Computed values

Cu(100) [Fm-3m] deposited on BaSrTi2O6(110) [I4mm] [perovskite (100)]
functional: r²SCAN+rVV10 with HSE06 band edges
remark: this method failed a lab check: a barrier's change between two metals on one substrate
electron barrier: 0.137 eV
hole barrier: 3.17 eV

Pt(111) [Fm-3m] deposited on Ca2Si(001) [Pnma]
functional: r²SCAN+rVV10 with HSE06 band edges
remark: this method failed a lab check: a barrier's change between two metals on one substrate
electron barrier: 0.611 eV
hole barrier: 0.0658 eV

film of ZrTe3(001) [P2_1/m] on TiC(100) [Fm-3m]
functional: r²SCAN+rVV10
work of separation: 0.554 J/m²
shortest distance across: 3.11 Å
contact potential: 0.251 eV

amorphous Zr0.9Si0.1O2 on 4H-SiC
functional: dielectric-dependent PBE0
remark: a learned potential made the glass
calculated insulator gap: 5.70 eV

film of TiW(100) [Fd-3m] [bcc (100)] on Ni3Sn4(001) [C2/m]
functional: r²SCAN+rVV10
work of separation: 3.20 J/m²
shortest distance across: 2.38 Å
contact potential: -0.272 eV

W3Os/amorphous ZrO2 interface
functional: r2SCAN
remark: a learned potential made the glass
work function of the parted electrode: 4.45 eV
unrelaxed work of separation: 3.23 J/m²

film of Ag(001) on ZrO2-terminated BaZrO3(001)
functional: r²SCAN+rVV10 with HSE06 band edges
electron barrier: 1.77 eV

RbNdO2(10-14) [R-3m] on top of TiO2(110) [P4_2/mnm]
functional: r²SCAN+rVV10 with HSE06 band edges
remark: 4f levels left out
valence offset (film less substrate): 0.265 eV
conduction offset (film less substrate): 1.68 eV

Pnma BaH2(001) on P42/mnm SnO2(110)
functional: r²SCAN+rVV10 with HSE06 band edges
valence offset (film less substrate): 1.54 eV
conduction offset (film less substrate): 2.57 eV

Fm-3m Rh(111) on Cm B4C(010)
functional: r²SCAN+rVV10 with HSE06 band edges
remark: this method failed a lab check: a barrier's change between two metals on one substrate
electron barrier: 2.27 eV
hole barrier: 1.52 eV

film of Mg(0001) [P6_3/mmc] on Nb3Pt(100) [Pm-3n], fit 3
functional: r²SCAN+rVV10
work of separation: 2.67 J/m²
shortest distance across: 2.58 Å
contact potential: -0.590 eV

film of Ag(110) [Fm-3m] on PbBi2S4(100) [Pnma]
functional: r²SCAN+rVV10
remark: this method failed a lab check: work of separation
work of separation: 0.977 J/m²